Simulation summary

Compound & System & Theory & r_Ru–F (bond cleaved in the reaction) [Å] & Mayer bond order for the ruthenium–fluorine bond that undergoes cleavage in the reaction & r_H–N (bond cleaved in the reaction) [Å] & Mayer bond order for the hydrogen–nitrogen bond that undergoes cleavage in the reaction & Ru–N distance (bond formed in the reaction) [Å] & Mayer bond order of the new Ru–N bond made by the reaction \\
\hline
product complex of the gas-phase protolysis RuOF4 + (CH3)3CNH2 → RuO((CH3)3CNH)F3 + HF & S = 0 & ωB97X-D3(BJ) & 3.77 & 0.00 & 2.76 & 0.00 & 1.80 & 1.29 \\